tetragonal Ta-V-Ir compound TaVIr₂ (space group I4mm, tetragonal) by DFT-PBEsol => average DOS within approximately ±0.4 eV of the Fermi level 0.936 states/eV per atom
MoRh (space group Pmma) by HSEsol => average DOS within approximately ±0.4 eV of the Fermi level 0.475 states/eV per atom
trigonal RaIrPtO₆ (radium iridium platinum oxide) (space group P312, trigonal) by DFT-PBEsol => average DOS within approximately ±0.4 eV of the Fermi level 0.633 states/eV per atom, spin polarisation in the vicinity of the Fermi level 7.40 %, maximum atom-resolved spin moment 0.484 Bohr magnetons
monoclinic Ti₂SnPtSe₈ (titanium tin platinum selenide) (space group P2/m, monoclinic) by MGGAC => average DOS within approximately ±0.4 eV of the Fermi level 0.158 states/eV per atom
monoclinic Pt-Cu-Al-In compound Pt₆Cu₃AlIn₂ (space group C2/m, monoclinic) by DFT-PBEsol => average DOS within approximately ±0.4 eV of the Fermi level 0.254 states/eV per atom, Hill shear modulus 70.64 GPa, VRH Young's modulus 190.0 GPa, polycrystalline Poisson's ratio ν (Hill average) 0.345, longitudinal sound velocity vl (polycrystalline) 4.421 km/s, vt (polycrystal) 2.151 km/s
tetragonal Sc-Ta-Pd compound ScTaPd₆ (space group P4/mmm, tetragonal) by optPBE-vdW => average DOS within approximately ±0.4 eV of the Fermi level 0.506 states/eV per atom
trigonal TiWS₂Se₂ (space group P3̄m1, trigonal), at the lattice parameters of NbWS₂Se₂ by DFT (LDA) => average DOS within approximately ±0.4 eV of the Fermi level 0.304 states/eV per atom
tetragonal Mg-Ni-Ga compound MgNi₂Ga (space group P4/mmm, tetragonal) by hybrid DFT (HSE06) => average DOS within approximately ±0.4 eV of the Fermi level 0.378 states/eV per atom
monoclinic La₄CuO₇ (lanthanum copper oxide) (space group C2/m, monoclinic), [100] axis strained uniaxially by -0.8% by DFT (r2SCAN) => average DOS within approximately ±0.4 eV of the Fermi level 0.062 states/eV per atom, energy difference ΔE with respect to the unstrained lattice 0.422 meV atom⁻¹, σ (uniaxial, tension positive) -1.076 GPa
monoclinic La₄AgS₇ (lanthanum silver sulfide) (space group C2/m, monoclinic), biaxially strained by +1.2% in the (010) plane by hybrid DFT (HSE06) (remark: doubtful: a missing or small moment may come from starting with too little spin, or none) => average DOS within approximately ±0.4 eV of the Fermi level 0.036 states/eV per atom
VMo3S7Se (space group Cm), -3% uniaxial strain along [001], other dimensions held by HSE06+D3(BJ) => average DOS within approximately ±0.4 eV of the Fermi level 0.199 states/eV per atom, energy difference ΔE with respect to the unstrained lattice 12.45 meV atom⁻¹, σ (uniaxial, tension positive) -8.149 GPa
Ti6Al3C2N (space group P6322), +1.5% biaxial strain in the (0001) plane, other dimensions held by DFT-PBEsol => average DOS within approximately ±0.4 eV of the Fermi level 0.391 states/eV per atom, energy difference ΔE with respect to the unstrained lattice 6.577 meV atom⁻¹, average of the two in-plane principal stresses (tension taken as positive) 5.410 GPa
orthorhombic IrC₄N₂H₄Br₂ (space group Cmmm, orthorhombic) by DFT (LDA) (remark: doubtful: a missing or small moment may come from starting with too little spin, or none) => average DOS within approximately ±0.4 eV of the Fermi level 0.224 states/eV per atom
Hf5Se9Te (space group P3m1) by SCAN => average DOS within approximately ±0.4 eV of the Fermi level 0.161 states/eV per atom
orthorhombic HfTi₂Cu₄Si₄ (hafnium titanium copper silicide) (space group Imm2, orthorhombic), biaxially strained by +1% in the (010) plane by DFT-PBEsol => average DOS within approximately ±0.4 eV of the Fermi level 0.508 states/eV per atom, energy difference ΔE with respect to the unstrained lattice 1.927 meV atom⁻¹, average of the two in-plane principal stresses (tension taken as positive) 2.841 GPa
tetragonal Ag₂CuNTe₄ (space group P4̄2c, tetragonal) by HSEsol => average DOS within approximately ±0.4 eV of the Fermi level 0.256 states/eV per atom